Simulation summary

PaMnRu2 [R-3m] by r2SCAN meta-GGA → formation energy -0.38 eV/atom
monoclinic GaLaTe<sub>2</sub> [P2<sub>1</sub>/m, No. 11] by r2SCAN+rVV10 → formation energy -1.26 eV/atom